Simulation summary

NaMn2F6 (Fdd2) / r²SCAN+U / calculated energy gap: 1.04 eV
Cs3Au3As2 (R-3m) / HSE06 with spin-orbit coupling / calculated energy gap: 1.82 eV